DFT results

| compound | symmetry | case | theory | remark | result |
|---|---|---|---|---|---|
| Al(C<sub>2</sub>H<sub>5</sub>)<sub>3</sub>Br* → Al(C<sub>2</sub>H<sub>5</sub>)<sub>2</sub>Br* + C<sub>2</sub>H<sub>5</sub>* on aluminum-terminated D0₂₃-phase ZrAl<sub>3</sub>(110) | - | - | harmonic transition-state theory on RPBE//rev-vdW-DF2 | - | log₁₀ of the forward rate constant k<sub>f</sub> (s⁻¹) at 200 °C 8.4; log₁₀ of the forward rate constant k<sub>f</sub> (s⁻¹) at 300 °C 9.2; log₁₀ of the forward rate constant k<sub>f</sub> (s⁻¹) at 400 °C 9.7; log10(k<sub>rev</sub>/s⁻¹) at 300 °C, per site at unit coverages 5.7 |
| (0001)-oriented beta-Si<sub>3</sub>N<sub>4</sub> with surface concentrations of 6.0 NH<sub>2</sub>/nm2 and 6.0 NH/nm2 | - | reaction Si-N-H* + Ti(NMe2)4 → Si-N-Ti(NMe2)3* + HNMe2 (next cycle's ligand exchange; following N-H* + SiCl4 → N-SiCl3* + HCl and then N-SiCl3* + NH3 → N-SiCl2(NH2)* + HCl and then N-SiCl2(NH2)* + NH3 → N-SiCl(NH2)2* + HCl and then N-SiCl(NH2)2* + NH3 → N-Si(NH2)3* + HCl; the grafted Si is bonded to one NH of the surface), lateral cell size 1.50 nm² | transition-state theory on rev-vdW-DF2//r2SCAN+rVV10 | r2SCAN+rVV10 missed its lab check on barriers | common logarithm of the rate coefficient in s⁻¹ for reaction from the adsorbed state at T = 100 °C 4.5; common logarithm of the rate coefficient in s⁻¹ for reaction from the adsorbed state at T = 200 °C 6.0; common logarithm of the rate coefficient in s⁻¹ for reaction from the adsorbed state at T = 300 °C 7.1; common logarithm of the rate coefficient in s⁻¹ for reaction from the adsorbed state at T = 400 °C 7.8 |
| clean (0001) surface of ruthenium | - | surface Ru atom (bonded to H and 9 Ru, and to Ru of the adsorbate; level with the adsorbate-free surface's top heavy atom) beside reacted Ru(EtCp)2 (rearranged), θ = 0.99 nm⁻² | r2SCAN+rVV10 | other products may be lower | bonded Ru–H distance 1.82 Å; smallest bond length d(Ru–Ru) 2.58 Å; maximum Ru–Ru bond length 2.74 Å; Ru–Ru(adsorbate) bond length 2.86 Å |
| bare Ge(100), with buckled dimers (p(2×2)) | - | C atom (in C4H10Al; bonded to 2 H, C and Al; one of 2 alike) of reacted AlEt3 (split into C4H10Al (on Ge) and C2H5 (on Ge)), coverage 0.78 per nm² | r2SCAN on r2SCAN+rVV10 geometries | other products may be lower | Bader charge on C in the ground state -0.65 e; atoms-in-molecules (AIM) charge on C with the core vacancy present and its charge counted -1.35 e; change in adsorbate Bader electron population from the ground state to the core-hole state (overestimates electron transfer) 0.22 |
| HfZrO4 | Pc | Ga on Hf's site next to La on Zr's site, polar orthorhombic phase, Hf and Zr in alternate (001) planes, charge -1, spin 1/2, about C1 symmetry, nucleus: La with 8 O at 2.32 to 2.78 Å, part of the defect, 4.43 Å from the atom with the most spin | HSE06 | this charge is never the stable one | local spin population from Voronoi analysis 0.016 electrons; site-projected net spin of s character (PAW sphere) 0.002 electrons; p-projected spin magnetization within the atom's PAW sphere 0.009 electrons; integrated d spin density inside the atomic PAW sphere 0.003 electrons; f-orbital spin population in the atom's PAW sphere 0.002 electrons |
| substitutional Cu on Ru sites at the RuAl(110)/O-terminated α-quartz SiO<sub>2</sub>(0001) coincidence interface | - | solute occupying the most open Ru site, one per 1.26 nm², surface cells matched 10:6, rotated by 0°, SiO<sub>2</sub> strained 1.1% and -1% | r2SCAN | not checked against measurements; an idealized interface, with no sites tried inside the SiO2; the partner has distorted; may not be fully relaxed; the host has moments that may be an artifact; the interface was relaxed in a higher electronic state | energy change on moving the solute from a substitutional site in bulk RuAl to the segregation site -0.96 eV |
| H_i in amorphous InGaZnO<sub>4</sub> | - | mean over samples | DD-PBE0 + transition-state theory with r2SCAN prefactors | a learned potential made the glass; the activation energy is too high, to judge by measurements | base-10 logarithm of the defect diffusivity in cm²/s at 100 °C in the +1 charge state -18.6; base-10 logarithm of the defect diffusivity in cm²/s at 200 °C in the +1 charge state -15.0 |
| a-InGaO (In:Ga = 2:1) | - | O atom (bonded to 3 In and 1 Ga; 3.93 Å from the defect) at an O vacancy (charge 0; the missing O was bonded to 4 In; nearest metals In at 1.7 Å, In at 1.9 Å, In at 2.3 Å, In at 2.4 Å and Ga at 3.5 Å) | r2SCAN | not checked against measurements; a learned potential made the glass; it may ionize in a larger cell; with the core hole its sign may differ | O 1s XPS binding energy shift (initial-state approximation) referenced to the mean of all O sites in the defect-free film 0.24 eV; defect-induced initial-state shift in the O 1s binding energy of the same atom -0.24 eV |
| Ni (nickel) | Fm-3m | unsupported 0.52-nm-thick nanosheet with (100) faces, made, 3-layer slab | RPBE on rescaled PBEsol geometries | not checked against measurements | excess energy with respect to bulk at 0 K 0.516 eV/atom; surface excess energy based on nominal area at 0 K 1.97 J/m^2 |
| ferroelectric orthorhombic hafnium dioxide | - | Ti dopant on a Hf site (Ti<sub>Hf</sub>), charge -1, spin 1/2, about C1 symmetry, nucleus: O with 1 Ti at 2.12 Å and 3 Hf at 2.12 to 2.22 Å, 2.12 Å from the atom with the most spin | PBEsol on HSE06 geometries | the electron may be partly the host's own | isotropic hyperfine interaction with the oxygen-17 nucleus 2.95 MHz; electron–nuclear dipolar coupling constant T for ¹⁷O (A∥ = A<sub>iso</sub> + 2T) -1.45 MHz; electric quadrupole interaction constant eQV_zz/h of O-17 -1.14 MHz; local spin population from Voronoi analysis 0.012 electrons |
| F-43m CdTe containing 9.0×10²⁰ cm⁻³ of Cu_Cd defects (6.25% of Cd sites) | - | periodic doping, neutral charge state, lattice vectors held at pristine r2SCAN+rVV10 values, SOC off | r2SCAN | the same calculation in HSE06 missed its lab check | computed ΔE<sub>g</sub> on doping (host-like band edges) -0.142 eV |
| an O vacancy with added N near the interface of amorphous SiO2 on amorphous InGaZnO4 (model 2) | - | 1.2 Å into the amorphous InGaZnO4 from interface 1 | HSE06 | one site in one model; the defect moves or rebonds away from this site; its depth differs with its charge; this method missed its lab check | isotropic HFCC (14N) of the atom with the largest spin population, charge state +4 41.9 MHz |